Computed values

Crystal  Space group  System  Theory  Remark  Result
ordered PbS0.375Se0.625  Pmmm, no. 47  -  MACE-MPA-0 (machine-learned potential)  -  average volume per atom 29.2 Å^3/atom
Ti5Fe4Sb4  R3m, no. 160  -  DFT (PBE)  -  net spin moment 0.06 μ_B/atom
ordered Si0.5Ge0.5  P3m1, no. 156  under 2 GPa  HSE06 hybrid DFT  -  calculated minimum direct energy gap 1.223 eV
Au  Fm-3m  +4.5% biaxial strain in the (001) plane, other dimensions held  r2SCAN meta-GGA  -  density of states N(E) averaged over approximately E_F ± 0.2 eV 0.287 states/eV per atom; Fermi velocity averaged over the Fermi surface 13.94 10⁵ m/s
ScAs  Fm-3m  on the lattice of ScSb  MACE-MPA-0 (machine-learned potential)  -  Voigt–Reuss–Hill shear modulus 23.18 GPa; polycrystalline Young's modulus (Hill) 55.94 GPa; stiffness matrix element C11 44.91 GPa; stiffness matrix element C12 25.26 GPa; stiffness matrix element C44 40.66 GPa; ν_VRH 0.207
Ru2PdPtSi2  P-6m2, no. 187  -  DFT (PBE)  -  average volume per atom 13.9 Å^3/atom
ordered Al0.5Ga0.5Sb  P-4m2, no. 115  -  DFT (PBE)  doubtful  conduction-band effective mass 0.03 m_e
ScTi2FeO6  R3, no. 146  -  DFT (PBEsol)  -  formation energy from the elements -2.80 eV per atom
ordered AlSe0.75S0.25  P3m1, no. 156  +3% (0001) biaxial strain  PBE+D3(BJ)  -  average volume per atom 24.7 Å^3/atom
Li2PbSn  P4/mmm, no. 123  -  vdW-DF-cx  -  stiffness matrix element C44 20.24 GPa; ν_VRH 0.315; polycrystalline longitudinal sound velocity 2.853 km s⁻¹; v_t (polycrystal) 1.483 km s⁻¹; θ_D from the mean sound velocity 177.9 K
Pt3Ni4Ge3Si  P3m1, no. 156  +0.8% (0001) biaxial strain  MACE-MPA-0 (machine-learned potential)  -  strain energy E_s 0.549 meV/atom; half-trace of the in-plane stress tensor (compression negative) 0.780 GPa
Cs2ZrI6  Fm-3m, no. 225  -  DFT (PBEsol)  -  average volume per atom 42.7 Å^3/atom